Computed values

At the rVV10 level, MnFe2Co (Cmmm, No. 65) ((100) plane strained biaxially by +4.5%) shows a density of states within about 0.2 eV of the Fermi level of 1.262 states/eV per atom, a mean Fermi velocity of 2.589 10⁵ m/s, a spin polarisation near the Fermi level of 10.37 % and a largest spin moment on one atom of 2.263 μB.
According to GGA-PBE, delta1-MoN ((10-10) plane strained biaxially by -1%) has a density of states within about 0.2 eV of the Fermi level of 0.546 states/eV per atom, a mean Fermi velocity of 6.227 10⁵ m/s, an energy relative to the unstrained cell of 5.000 meV/atom and a mean in-plane stress, positive in tension of -7.754 GPa.
According to GGA-PBE, RhNiAl2 (P4/mmm, No. 123) has a density of states within about 0.2 eV of the Fermi level of 0.419 states/eV per atom, a mean Fermi velocity of 4.780 10⁵ m/s, a shear modulus (Hill average) of 79.51 GPa, a Young's modulus (Hill average) of 206.9 GPa, an elastic constant C11 of 240.8 GPa and an elastic constant C12 of 134.2 GPa.
At the GGA-PBE level, Ta2NbCrN4 (P3m1, No. 156) ((11-20) plane strained biaxially by -0.75%) shows a density of states within about 0.2 eV of the Fermi level of 0.336 states/eV per atom, a spin polarisation near the Fermi level of -5.56 %, a largest spin moment on one atom of 1.505 μB, an energy relative to the unstrained cell of 1.623 meV/atom and a mean in-plane stress, positive in tension of -2.678 GPa.
At the DFT-LDA level, Si2CN (R-3m, No. 166) shows a density of states within about 0.2 eV of the Fermi level of 0.154 states/eV per atom and a mean Fermi velocity of 11.00 10⁵ m/s.
According to GGA-PBE, HfNb3N4 (Imm2) has a density of states within about 0.2 eV of the Fermi level of 0.347 states/eV per atom.
According to GGA-PBE, a freestanding sheet of WTaSe2Te2 has a density of states within about 0.2 eV of the Fermi level of 0.386 states/eV per atom.
At the SCAN level, Mo5RuAl2 (P-4m2, No. 115) ((110) plane strained biaxially by +1.6%) (remark: doubtful) shows a density of states within about 0.2 eV of the Fermi level of 0.570 states/eV per atom.
According to GGA-PBE, AuAlO2 (P4/mmm, No. 123) has a density of states within about 0.2 eV of the Fermi level of 0.301 states/eV per atom and a mean Fermi velocity of 2.165 10⁵ m/s.
At the PBE+D3 level, hexagonal close-packed Li (+5.4% [11-20]/[1-100] shear strain) shows a density of states within about 0.2 eV of the Fermi level of 0.476 states/eV per atom, a mean Fermi velocity of 7.617 10⁵ m/s, an energy relative to the unstrained cell of 1.396 meV/atom and a shear stress of 0.373 GPa.
According to r²SCAN, Al2Cu (C2/m, No. 12) ((001) plane strained biaxially by +0.5%) has a density of states within about 0.2 eV of the Fermi level of 0.261 states/eV per atom, an energy relative to the unstrained cell of 0.229 meV/atom and a mean in-plane stress, positive in tension of 0.719 GPa.
According to DFT-LDA, Ni3Si (Fm-3m) has a density of states within about 0.2 eV of the Fermi level of 0.655 states/eV per atom and a mean Fermi velocity of 4.620 10⁵ m/s.